First-principles data

[GGA-PBEsol] MoAs2 in C2/m: density of states within about 0.2 eV of the Fermi energy = 0.351 states/eV per atom, modulus of rigidity (Hill average) = 95.56 GPa, Young's modulus (Voigt–Reuss–Hill average) = 238.1 GPa, Poisson's ratio (Voigt–Reuss–Hill average) = 0.246, aggregate compressional wave velocity VP = 5.882 km/s, S-wave velocity of the polycrystalline material = 3.415 km/s
[LDA+SOC] β-MoGe2, sheared by +4.5% between the [001] and [100] axes: density of states within about 0.2 eV of the Fermi energy = 0.257 states/eV per atom, average band velocity magnitude at EF = 3.920 10⁵ m/s
[HSE] BaAg2Ga3 in #191, same cell size and shape as BaAg2Sn3: density of states within about 0.2 eV of the Fermi energy = 0.426 states/eV per atom
[r²SCAN] WC-type TaC in #187, sheared by +3.38% between the [11-20] and [1-100] axes: density of states within about 0.2 eV of the Fermi energy = 0.792 states/eV per atom, average band velocity magnitude at EF = 3.792 10⁵ m/s, strain energy Es = 7.585 meV atom⁻¹, σ_shear = 6.182 GPa
[GGA-PBEsol] Nd3SiN in Pm-3m (remark: doubtful): density of states within about 0.2 eV of the Fermi energy = 5.007 states/eV per atom
[MS-PBEl] NbZn2 in #191: density of states within about 0.2 eV of the Fermi energy = 0.334 states/eV per atom, average band velocity magnitude at EF = 4.121 10⁵ m/s
[HSE] Sc4O in #221: density of states within about 0.2 eV of the Fermi energy = 1.187 states/eV per atom
[DFT-LDA] Ta2NbRu in #123, -2.25% (100) biaxial strain, out-of-plane dimension fixed: density of states within about 0.2 eV of the Fermi energy = 0.493 states/eV per atom, average band velocity magnitude at EF = 5.894 10⁵ m/s, strain energy Es = 30.34 meV atom⁻¹, mean in-plane normal stress in the tension-positive convention = -14.17 GPa